crystal  symmetry  theory  DOS(EF) [per eV per atom]
ZrCrAs  P-62m  DFT-r2SCAN  0.66
In3Ir2Zr2Y  Amm2  DFT-r2SCAN  0.55
Y6Sb2AsSe3  C2/m  r2SCAN+rVV10  0.34
PdAu2Sn2Sb2  C2/m  DFT-r2SCAN  0.43
Al3MnLa2  R-3m  DFT-r2SCAN  0.56
Ir5Fe3  Cmmm  DFT-r2SCAN  0.82
PtPd3Sc4  R-3m  DFT-r2SCAN  0.60
W4GaS8  F-43m  DFT-r2SCAN  0.63
Co2CuSe4  C2/m  DFT-r2SCAN  0.41
LaGe3  Cmcm  DFT-r2SCAN  0.33
RuZr6Cl15  Im-3m  r2SCAN+rVV10  0.41
Zn4Pt5Mo  P4/mmm  DFT-r2SCAN  0.32
CuRhCoGe  F-43m  DFT-r2SCAN  0.32
Mn2Co2GeSi  Pmc21  DFT-r2SCAN  0.15
Pd3MgCa2Sb4  P-4m2  DFT-r2SCAN  0.39
W2NbSe2S4  R3m  r2SCAN+rVV10  0.056
Pd2GdGe2  I4/mmm  DFT-r2SCAN  0.47
Ba2Sb  I4/mmm  r2SCAN+rVV10  0.45
Ir2Rh9Ni  P4/mmm  DFT-r2SCAN  1.11
W6Mn6C  Fd-3m  DFT-r2SCAN  0.63
MoCrRh6  P4/mmm  DFT-r2SCAN  0.84
Fe8Ti3Y  R3m  DFT-r2SCAN  0.57
Ni3CoLa2Sb4  P-4m2  DFT-r2SCAN  0.32
ordered Ba0.75Ca0.25Ag  P4/mmm  DFT-r2SCAN  0.79